PBEsol run on YBiCl6 (R3) finished: magnetic moment = 0.00 μB per atom
HSE06 run on Th3PoO8 (Pm-3m) finished: magnetic moment = 0.00 μB per atom
r²SCAN run on Zr5Zn4 (I4/mmm) finished: magnetic moment = 0.00 μB per atom
r²SCAN run on Zr2BeP2 (P63/mmc) finished: magnetic moment = 0.00 μB per atom